ThPdSn (F-43m), La substituting for Th, 1 in 8 by DFT-PBEsol → substitution energy E_sub 0.13 eV
Al1 In2 Sb3 (11-20) (P3m1, #156), 4.5 Å thick by DFT-PBE (remark: doubtful: it includes the strain energy of another functional's geometry) → surface formation energy 0.30 J/m2
Cd4 S1 Se1 Te4 Zn2 (C2, #5) by DFT (LDA) → V/N 28.2 Å³/atom
ordered BeCd0.5Zn0.5Te1.5Se0.5 (010) (Cm, #8), 10.3 Å thick by DFT-r2SCAN → EA 3.38 eV
C1 In2 O1 (P-6m2, #187), arsenic atom occupying a carbon lattice site (AsC), 1 out of 8 by revPBE+D3(BJ) → electronic density of states near the Fermi level (within about 0.4 eV) 0.065 states/eV per atom
PdNiGeSi (Pmm2) by MACE-MPA-0 (machine-learned potential) → formation energy from the elements -0.31 eV atom⁻¹
rutile HfO2 (P42/mnm), (001) surface, 6.4 Å film by RPBE → EA 1.71 eV; vs measured: HfO2 (phase not stated): electron affinity = 2.5 eV
Ge2 Sb2 Te5 (Cm, #8) by DFT-r2SCAN → unit cell dimension a 13.59 Å, b-axis lattice constant 6.083 Å, lattice parameter c 9.589 Å, mass density 5.954 g cm⁻³, mean NN distance 2.817 Å, cell angle beta (conventional cell) 133.8 deg; vs measured: Ge2 Sb2 Te5 (trigonal, P-3m1): density = 6.35 g/cm³ (single crystal, X-ray density)
HfZrS4 (P-3m1), neutral Zr vacancy, 24-atom cell, from the pure elements by MACE-MPA-0+D3(BJ) (machine-learned potential) → formation enthalpy 9.28 eV
ordered Sn0.5Ge0.5Se0.5Te0.5 (11-20) (R3m, #160), 4.2 Å thick by DFT (LDA) → EA 4.14 eV
Co3 Ni1 Si8 (Pm-3m, #221), neutral cobalt monovacancy (VCo), 24-atom host supercell by SCAN → electronic density of states near the Fermi level (within about 0.4 eV) 0.253 states/eV per atom
ZnHgCd2Te4 (C2) by PET-OMat-S (machine-learned potential) → V/N 34.7 Å³/atom
Cr2 In1 (110) (I4/mmm, #139), 4.3 Å thick by DFT-PBEsol → electron work function 4.77 eV
MnBi2Te4 (R-3m), neutral Bi-on-Te antisite (next to 3 Bi), 28-atom cell by PBE+rVV10L+U (remark: doubtful: the moment doesn't fit the electron count, so bands are partly filled on this k-mesh) → net spin magnetic moment per cell 19.22 μB, maximum spin magnetic moment on a single atom 4.528 μB
alpha-cristobalite GeO2 (001), 7.3 Å thick by HSE03 → calculated electronic band gap 3.32 eV; vs measured: bulk GeO2 (rutile, P42/mnm): band gap = 4.68 eV
ordered In0.8Al0.2P0.6Sb0.4 (010) (R3m, #160), 4.3 Å thick by r²SCAN+D4 → IP 5.42 eV